compound & case & method & remark & result \\
\hline
Ir(Mo) Σ11 (113)/[1$\bar{1}$0] symmetric tilt grain boundary, fcc Ir host with Mo at the boundary & areal solute density 1/0.86 nm⁻² & r2SCAN & not checked against measurements & segregation energy to the free surface, referenced to a substitutional solute in bulk Ir, most favourable site on either fracture surface (negative favours segregation) 0.01 eV \\
Ru at the coincidence interface of Ir(111) with Ti-terminated TiN(111) & one solute atom per 1.02 nm², matched at 16:13 surface cells, rotated by 13.9°, TiN strained by 0.8% and 0.8% & r2SCAN & not checked against measurements; an idealized interface, with no sites tried inside the TiN; the conductor would break within itself first & free-surface segregation energy of a substitutional solute in bulk iridium, segregated to the TiN fracture surface (negative if bound) 0.45 eV \\